compound & space group & system & theory & result \\
\hline
SnSiO4 & Pc & +1% biaxial strain in the (001) plane & HSE06@PBE & calculated band gap 4.34 eV \\
cubic dititanium carbide & - & - & r2SCAN & density of states within about 0.4 eV of the Fermi level 0.491 states/eV per atom; shear modulus (Hill average) 81.46 GPa; Young's modulus (Hill average) 206.7 GPa; elastic constant C11 205.8 GPa; elastic constant C12 120.5 GPa; elastic constant C44 125.4 GPa \\
Cu6S5Te & P3m1, trigonal & - & PET-OMat-S (machine-learned potential) & shear modulus (Hill average) 12.10 GPa; Young's modulus (Hill average) 34.48 GPa; elastic constant C11 84.67 GPa; elastic constant C12 68.33 GPa; elastic constant C13 65.94 GPa; elastic constant C33 125.4 GPa \\
Si4Ta2TiV & Pmm2, orthorhombic & - & PET-OMAD-S (machine-learned potential) & lowest optical phonon at the zone centre (negative if imaginary) 104.9 cm⁻¹ \\